hydrogen-covered GaN(0001̄), neutral As atom on N's site, H on three top atoms in four, 1.05 nm² cell by RPBE//r2SCAN+rVV10 (remark: r2SCAN+rVV10 missed its lab check) -> ΔE(5 → 1, covered site) for segregation between atomic layers (negative if favourable) -0.55 eV, E_seg from atomic layer 5 to a 3-fold surface-layer site (negative if favourable) -2.66 eV, segregation energy from the fifth to the third atomic layer (negative if favorable) -0.43 eV